Calculated properties

We ran r2SCAN+rVV10 on a calcium dopant on a sodium site in NaC2O2 in #14 (1 of 8 replaced) (remark: doubtful: it includes the strain energy of another functional's geometry) and found that its substitution energy E_sub is -0.89 eV.

We ran LAK on a bismuth dopant on a tellurium site (next to 1 Hg, 1 Mg and 2 Zn) in ZnHgMg2Te4 in #6 (1 of 16 replaced) (remark: doubtful: it includes the strain energy of another functional's geometry) and found that its substitution energy E_sub is 1.98 eV.

When a zirconium dopant on a lanthanum site (next to 4 Al and 4 Mg) in Al2La3Mg in #164 (1 of 18 replaced) is calculated with r2SCAN+SOC, the substitution energy E_sub is 0.41 eV.

We ran vdW-DF-cx on Li substituting for Au in Sr2Pt3AuSi4 in P-4m2 (1 in 4) (remark: doubtful: it includes the strain energy of another functional's geometry) and found that its substitution energy E_sub is 0.16 eV.

We ran r2SCAN meta-GGA on a palladium dopant on a copper site in Al8Cu3Ru in #221 (1 of 6 replaced) and found that its substitution energy E_sub is -1.30 eV.

When an yttrium dopant on an indium site in antiperovskite InTi3N (1 of 8 replaced) is calculated with r2SCAN meta-GGA, the substitution energy E_sub is 2.06 eV.

When a tin dopant on an indium site (site 3 of 3) in In3Sc4N7 in #44 (1 of 6 replaced) is calculated with MACE-MPA-0 (machine-learned potential), the substitution energy E_sub is 0.51 eV.

We ran r2SCAN+rVV10+SOC on a lanthanum dopant on a barium site in Al4Ga3AuBa2 in #115 (1 of 8 replaced) (remark: doubtful: it includes the strain energy of another functional's geometry) and found that its substitution energy E_sub is -0.67 eV.

We ran r2SCAN meta-GGA on a chlorine dopant on a tellurium site (site 3 of 4) in Zn2SeTe in #156 (1 of 12 replaced) (remark: doubtful) and found that its substitution energy E_sub is 0.72 eV.

We ran PBEsol+D3(BJ) on Cd substituting for Tl (site 1 of 2) in RbLaTl2I6 in R3 (1 in 6) (remark: doubtful: it includes the strain energy of another functional's geometry) and found that its substitution energy E_sub is 1.42 eV.

When Co substituting for Ge in rutile GeO2 in P42/mnm (1 in 8) is calculated with r2SCAN+rVV10, the substitution energy E_sub is 2.53 eV.

When a rhodium dopant on a silicon site in iron disilicide (FeSi2) in #123 (1 of 16 replaced) is calculated with mBEEF, the substitution energy E_sub is 0.13 eV.

When a niobium dopant on a ruthenium site in B20 ruthenium monosilicide (1 of 16 replaced) is calculated with r2SCAN meta-GGA, the substitution energy E_sub is 1.06 eV.

We ran rVV10 on a rhenium dopant on a tin site in SnSb2Te4 in #166 (1 of 4 replaced) and found that its substitution energy E_sub is 3.23 eV.

We ran r2SCAN meta-GGA on a gallium dopant on a mercury site (5-fold site) in mercury(II) tellurite (HgTeO3) in #2 (1 of 8 replaced) (remark: doubtful: two programs disagree under PBEsol) and found that its substitution energy E_sub is -2.03 eV.

We ran DFT (PBEsol) on a bromine dopant on a fluorine site (site 1 of 2) in silver hexafluorotantalate (AgTaF6) in #132 (1 of 24 replaced) and found that its substitution energy E_sub is 2.53 eV.

When an iridium dopant on a platinum site in Al8Pt in #139 (1 of 8 replaced) is calculated with vdW-DF2 (remark: doubtful: it includes the strain energy of another functional's geometry), the substitution energy E_sub is -0.06 eV.

When an indium dopant on a zinc site in ZnSc3N2 in #194 (1 of 8 replaced) is calculated with r2SCAN+SOC (remark: doubtful: it includes the strain energy of another functional's geometry), the substitution energy E_sub is -0.94 eV.

When a rhenium dopant on a zinc site in chalcopyrite zinc tin antimonide (1 of 8 replaced) is calculated with vdW-DF-cx (remark: doubtful: it includes the strain energy of another functional's geometry), the substitution energy E_sub is 2.96 eV.

We ran DFT (PBEsol) on a gold dopant on a platinum site in SnPt3Ca2 in #166 (1 of 12 replaced) and found that its substitution energy E_sub is 0.55 eV.

When a mercury dopant on a cadmium site (site 2 of 2) in Cd2GeSiP4 in #82 (1 of 10 replaced) is calculated with HSE06 hybrid DFT, the substitution energy E_sub is 0.56 eV.

When a palladium dopant on a rhodium site in RhBaSbO6 in #149 (1 of 6 replaced) is calculated with HSE06 hybrid DFT, the substitution energy E_sub is 1.93 eV.

We ran SevenNet-0 (machine-learned potential) on a phosphorus dopant on a selenium site in PbB2Se4 in #97 (1 of 16 replaced) and found that its substitution energy E_sub is 0.38 eV.

When a germanium dopant on a gallium site (12-fold site) in Ga5IrZr in #123 (1 of 20 replaced) is calculated with DFT-LDA, the substitution energy E_sub is 0.49 eV.